First-principles data

With HSE06 ΔSCF on r2SCAN+rVV10 geometries, we obtain for a C atom (in a molecule with no bond to the surface; bonded to O and 2 C; one of 2 alike) of intact adsorbed hexafluoroacetylacetone (enol) on α-cristobalite SiO2(101) with 4.9 single silanols per nm² (coverage 0.61 per nm²) (remark: not checked against measurements; less sure, as electrons probably drifted into a level that the hole pulls down) a core-level C 1s binding-energy shift (relative to C bonded to O and 2 C in gaseous Hhfac, a mean over 2 such atoms) of -0.20 eV.

Calculations on a C atom (in C2H6ClSi; bonded to 3 H and Si; one of 2 alike) of reacted SiMe2Cl2 (split into C2H6ClSi (on O) and Cl (on Hf)) on amorphous HfO₂ with a surface OH density of 6.7 nm⁻² (0.84 nm⁻² coverage) with r2SCAN ΔSCF on r2SCAN+rVV10 geometries (remark: not checked against measurements; one small patch, and a learned potential made the glass; other products may be lower) yield a core-level C 1s binding-energy shift (relative to C bonded to 3 H and Si in gaseous SiMe2Cl2) of -1.72 eV, an initial-state part of the C 1s shift (relative to C bonded to 3 H and Si in gaseous SiMe2Cl2) of -0.88 eV and a final-state (screening) part of the C 1s shift (relative to C bonded to 3 H and Si in gaseous SiMe2Cl2) of -0.84 eV.

Calculations on a C atom (bonded to 4 Si at 1.87 to 1.90 Å; 2.4 Å from the defect's centre; 3.3 Å into the 4H-SiC from the interface at the C face (000-1) of 4H-SiC) at interstitial H (charge 0; spin moment 1 μB; 2.1 Å into the 4H-SiC from the interface at the C face (000-1) of 4H-SiC) in a stack of nitrided SiO₂ on the (0001) and (000-1) faces of 4H-SiC with HSE06 ΔSCF (remark: atoms' shifts narrowly missed their lab check; one small model of the interface; the mean of any spin-split line) yield a C 1s core-level shift relative to the mean binding energy inside defect-free 4H-SiC of 0.09 eV.

With HSE06 ΔSCF on r2SCAN+rVV10 geometries, we obtain for a C atom (bonded to 3 H and C; one of 3 alike) of intact adsorbed (3-aminopropyl)triethoxysilane on amorphous Al₂O₃ with a surface OH density of 7.2 nm⁻² (0.45 nm⁻² coverage) (remark: not checked against measurements; one small patch, and a learned potential made the glass; the surface is metastable, as it has a lower form) a core-level C 1s binding-energy shift (relative to C bonded to 3 H and C in gaseous APTES) of 0.03 eV.

With PBEsol ΔSCF on r2SCAN+rVV10 geometries, we obtain for a C atom (in C2H8NSi; bonded to 3 H and N; one of 2 alike) of reacted SiH3(NMe2) (split into C2H8NSi (on N and Si) and H (on Si)) on bare (0001) face of beta-Si₃N₄ (0.67 nm⁻² coverage) (remark: not checked against measurements; the surface is metastable, as it has a lower form; other products may be lower) a core-level C 1s binding-energy shift (relative to C bonded to 3 H and N in gaseous SiH3(NMe2)) of 0.22 eV.

With HSE06 ΔSCF on r2SCAN geometries, we obtain for a carbon–magnesium defect pair (C_O–Mg_Zr) in monoclinic ZrO₂ (P2₁/c) (charge -2, on the O site with 3 Zr at 2.05 to 2.16 Å, atom: C with 1 O at 1.54 Å and 3 Zr at 2.17 to 2.34 Å, part of the defect) (remark: such values missed their lab check) a C 1s BE shift referenced to the C_i defect with charge +4 of -10.40 eV.

Calculations on a C atom (in C3H8N; bonded to 3 H and N) of reacted Hf(NEtMe)4 (split into C9H24HfN3 (on Mo and O) and C3H8N (on Mo)) on Mo(110), with half a layer of O in threefold hollows (2×1) (coverage 0.55 per nm²) with r2SCAN ΔSCF on r2SCAN+rVV10 geometries (remark: not checked against measurements; other products may be lower) yield a core-level C 1s binding-energy shift (relative to C bonded to 3 H and N in gaseous Hf(NEtMe)4, a mean over 4 such atoms, after adding the adsorbate-free surface's work function) of -0.63 eV, an initial-state part of the C 1s shift (relative to C bonded to 3 H and N in gaseous Hf(NEtMe)4, a mean over 4 such atoms, after adding the adsorbate-free surface's work function) of 1.60 eV and a final-state (screening) part of the C 1s shift (relative to C bonded to 3 H and N in gaseous Hf(NEtMe)4, a mean over 4 such atoms, after adding the adsorbate-free surface's work function) of -2.23 eV.

Calculations on a C atom (in C2H5S; bonded to 3 H and C) of reacted EtSH (split into C2H5S (on C) and H (on C)) on bare diamond(100), with symmetric dimers (2×1) (coverage 0.99 per nm²) with r2SCAN ΔSCF on r2SCAN+rVV10 geometries (remark: not checked against measurements; other products may be lower) yield a C 1s ΔBE vs. C bonded to 3 H and C in EtSH gas of -0.56 eV, an initial-state part of the C 1s shift (relative to C bonded to 3 H and C in gaseous EtSH) of 0.73 eV and a final-state (screening) part of the C 1s shift (relative to C bonded to 3 H and C in gaseous EtSH) of -1.29 eV.

With r2SCAN ΔSCF on r2SCAN+rVV10 geometries, we obtain for a C atom (in C2H6Ga; bonded to 3 H and Ga; C-Ga 1.95 Å) of the adsorbed product of the step O-H* + GaMe3 → O-GaMe2* + CH4 on surface-hydroxylated bixbyite-structured In₂O₃(111) bearing 3.4 bridge-bonded OH per nm² (0.56 nm⁻² coverage) (remark: not checked against measurements; the product may have lower forms) a C 1s binding energy shift with respect to C bound to 3 H and one Ga in gaseous trimethylgallium of -1.86 eV, a ΔE_i of the C 1s level w.r.t. C bonded to 3 H and Ga in gaseous GaMe3 of -0.81 eV and a C 1s core-level shift, final-state (screening) term, referenced to C bound to 3 H and Ga in gaseous Ga(CH3)3 of -1.05 eV.

Calculations on a sulfur–silicon defect pair (S_C–Si_C) in 4H-SiC (P6₃mc) (4H polytype, charge +2, on the C site with 4 Si at 1.89 Å, atom: C with 4 Si at 1.84 to 1.90 Å, 3.1 Å from the defect) with r2SCAN ΔSCF (remark: such values missed their lab check) yield a C 1s BE shift referenced to the same crystallographic site in the pristine host of 0.94 eV, a C 1s core-level binding energy shift relative to the average over C sites in the perfect crystal of 0.92 eV, a C 1s initial-state CLS vs. the equivalent site in defect-free bulk of 0.96 eV and a final-state relaxation contribution to the C 1s BE shift from the perfect-lattice value at the same site of -0.02 eV.

Calculations on a C atom (in C2H6N; bonded to 3 H and N; one of 2 alike) of the adsorbed product of the step SiMe3(NMe2) → SiMe3* + NMe2* on clean (111) surface of gold (0.86 nm⁻² coverage) with r2SCAN ΔSCF on r2SCAN+rVV10 geometries (remark: not checked against measurements; the real surface's full reconstruction is left out; the product may have lower forms) yield a core-level C 1s binding-energy shift (relative to C bonded to 3 H and N in gaseous SiMe3(NMe2), after adding the adsorbate-free surface's work function) of -1.27 eV, an initial-state C 1s CLS (ref.: C bonded to 3 H and N in gas-phase DMATMS, work function Φ of the adsorbate-free surface added) of 1.15 eV and a C 1s final-state shift relative to C bonded to 3 H and N in gas-phase DMATMS (vacuum-referenced by adding the adsorbate-free surface's work function) of -2.42 eV.

With HSE06 ΔSCF on r2SCAN+rVV10 geometries, we obtain for a C atom (bonded to H, 2 C and Ru; C-C 1.44 to 1.49 Å, C-Ru 2.22 Å; one of 2 alike) of intact adsorbed Ru(EtCp)2 on bare Ge(100), with buckled dimers (p(2×2)) (coverage 0.78 per nm²) (remark: not checked against measurements; partly dissociated, with a bond stretched by over 18%) a core-level C 1s binding-energy shift (relative to C bonded to H, 2 C and Ru in gaseous Ru(EtCp)2, the higher in binding energy of 2 such) of -0.92 eV.

Calculations on a C atom (bonded to 3 H and C; one of 3 alike) of intact adsorbed tBuOH on clean (111) surface of rhodium (1.01 nm⁻² coverage) with RPBE ΔSCF on r2SCAN+rVV10 geometries (remark: not checked against measurements) yield a core-level C 1s binding-energy shift (relative to C bonded to 3 H and C in gaseous tBuOH, after adding the adsorbate-free surface's work function) of -0.93 eV.

With r2SCAN ΔSCF on r2SCAN+rVV10 geometries, we obtain for a C atom (bonded to 3 H and C; 3.4 Å above the adsorbate-free surface's top heavy atom) of intact adsorbed AlEt3 on clean (0001) surface of cobalt (1.19 nm⁻² coverage) (remark: not checked against measurements; partly dissociated, with a bond stretched by over 18%; at best metastable, as a reacted form is lower) a core-level C 1s binding-energy shift (relative to C bonded to 3 H and C in gaseous AlEt3, after adding the adsorbate-free surface's work function) of -0.84 eV, an initial-state part of the C 1s shift (relative to C bonded to 3 H and C in gaseous AlEt3, after adding the adsorbate-free surface's work function) of 1.22 eV and a final-state (screening) part of the C 1s shift (relative to C bonded to 3 H and C in gaseous AlEt3, after adding the adsorbate-free surface's work function) of -2.06 eV.

With r2SCAN ΔSCF on r2SCAN+rVV10 geometries, we obtain for a C atom (bonded to H and 2 C; one of 5 alike) of intact adsorbed aniline on hydroxylated anatase TiO2(001), with 4.7 terminal OH per nm² (coverage 0.78 per nm²) (remark: not checked against measurements; the real surface's full reconstruction is left out) a C 1s binding energy shift referenced to the C bonded to H and 2 C in gas-phase C6H5NH2, average of 5 such atoms of 0.00 eV, an initial-state part of the C 1s shift (relative to C bonded to H and 2 C in gaseous aniline, a mean over 5 such atoms) of 1.19 eV and a final-state (screening) part of the C 1s shift (relative to C bonded to H and 2 C in gaseous aniline, a mean over 5 such atoms) of -1.19 eV.

With RPBE ΔSCF on r2SCAN+rVV10 geometries, we obtain for a C atom (bonded to H and 2 C) of intact adsorbed Ir(acac)3 on clean (111) surface of iridium (0.63 nm⁻² coverage) (remark: not checked against measurements; a charge-transfer final state, so the main line may lie higher) a core-level C 1s binding-energy shift (relative to C bonded to H and 2 C in gaseous Ir(acac)3, after adding the adsorbate-free surface's work function) of 0.53 eV.

With PBEsol ΔSCF on r2SCAN+rVV10 geometries, we obtain for a C atom (bonded to H and 2 C, and to Ru of the surface; one of 4 alike) of intact adsorbed benzaldehyde on Ru(0001), with a quarter layer of O in hcp hollows (2×2) (coverage 0.99 per nm²) (remark: not checked against measurements; a bond of the surface opens) a core-level C 1s binding-energy shift (relative to C bonded to H and 2 C in gaseous benzaldehyde, a mean over 4 such atoms, after adding the adsorbate-free surface's work function) of -1.45 eV.

With RPBE ΔSCF on r2SCAN+rVV10 geometries, we obtain for a C atom (in CH2O; bonded to 2 H and O, and to Pt of the surface) of the adsorbed product of the step OMe* → H2C=O* + H* (earlier: OMe is adsorbed alone) on bare Pt(111) (coverage 0.94 per nm²) (remark: not checked against measurements; the program warned about the relaxation's electronic state; the product may have lower forms) a core-level C 1s binding-energy shift (relative to C bonded to 3 H and O in gaseous MeOH, after adding the adsorbate-free surface's work function) of -2.32 eV.

With r2SCAN ΔSCF on r2SCAN+rVV10 geometries, we obtain for a C atom (bonded to N and 3 C; one of 2 alike) of intact adsorbed SiH2(NHtBu)2 on clean (100)-oriented MgO surface (0.71 nm⁻² coverage) (remark: not checked against measurements) a core-level C 1s binding-energy shift (relative to C bonded to N and 3 C in gaseous SiH2(NHtBu)2) of -0.84 eV, an initial-state part of the C 1s shift (relative to C bonded to N and 3 C in gaseous SiH2(NHtBu)2) of 0.01 eV and a final-state (screening) part of the C 1s shift (relative to C bonded to N and 3 C in gaseous SiH2(NHtBu)2) of -0.85 eV.

With PBEsol ΔSCF on r2SCAN+rVV10 geometries, we obtain for a C atom (bonded to O and 2 C, and to Cu of the surface; one of 2 alike) of intact adsorbed acetylacetone (enol) on clean (100) surface of copper (0.99 nm⁻² coverage) (remark: not checked against measurements) a core-level C 1s binding-energy shift (relative to C bonded to O and 2 C in gaseous Hacac, C-O 1.25 Å, C-C 1.43 to 1.50 Å, after adding the adsorbate-free surface's work function) of -2.96 eV.

With RPBE ΔSCF on r2SCAN+rVV10 geometries, we obtain for a C atom (bonded to O and 2 C) of intact adsorbed hexafluoroacetylacetone (enol) on clean (111) surface of aluminum (0.91 nm⁻² coverage) (remark: not checked against measurements) a core-level C 1s binding-energy shift (relative to C bonded to O and 2 C in gaseous Hhfac, 1.23, 1.43 and 1.54 Å from its heavy neighbours, after adding the adsorbate-free surface's work function) of -4.21 eV.

With RPBE ΔSCF on r2SCAN+rVV10 geometries, we obtain for a C atom (bonded to F and 2 C, and to Ta of the surface) of intact adsorbed hexafluorobutadiene on bare cubic TaN(100), distorted (coverage 0.65 per nm²) (remark: not checked against measurements; the thin slab distorts; the surface is metastable, as it has a lower form; the slab is probably too thin, so it may be 0.4 eV off; at best metastable, as a reacted form is lower) a core-level C 1s binding-energy shift (relative to C bonded to 2 C and F in gaseous C4F6, after adding the adsorbate-free surface's work function) of -3.92 eV.

With PBEsol ΔSCF on r2SCAN+rVV10 geometries, we obtain for a C atom (bonded to 3 H and O; one of 3 alike) of intact adsorbed Si(nPr)(OMe)3 on clean (100)-oriented TiN surface (0.56 nm⁻² coverage) (remark: not checked against measurements; the hole is probably overscreened in this small cell) a core-level C 1s binding-energy shift (relative to C bonded to 3 H and O in gaseous Si(nPr)(OMe)3, a mean over 3 such atoms, after adding the adsorbate-free surface's work function) of -1.86 eV.

With PBEsol ΔSCF on r2SCAN+rVV10 geometries, we obtain for a C atom (in a molecule with no bond to the surface; bonded to H and 2 N; C-N 1.32 to 1.35 Å) of intact adsorbed 1,2,4-triazole on dimerized Si(100) (2×1) fully covered by OH/H pairs, one per dimer, with the OH groups in line along one side of the row (0.85 nm⁻² coverage) (remark: not checked against measurements; the surface is metastable, as it has a lower form) a core-level C 1s binding-energy shift (relative to C bonded to H and 2 N in gaseous triazole, 1.32 and 1.36 Å from its heavy neighbours) of -1.15 eV.